Computed values

Compound	System	Method	Remark	Binding energy to the surface (negative if bound) [eV]
AlMe3 adsorbed on α-cristobalite SiO2(101) with 4.9 Si-H per nm²	coverage 0.61 × 10¹⁴ cm⁻², molecular state	RPBE-D3//r2SCAN+rVV10	not checked against measurements; counts from the monomer, though the vapour can be largely dimers	-0.44